Computed values

Crystal; Theory; Remark; log10 kb (s⁻¹ per site, unit coverages) at 300 °C
elementary step COH* → OH* + C* on CoSi(100) with mixed Co/Si termination; harmonic transition-state theory on optB88-vdW//rev-vdW-DF2; "the same calculation in rev-vdW-DF2 missed its lab check on barriers; the surface itself rearranges"; 0.4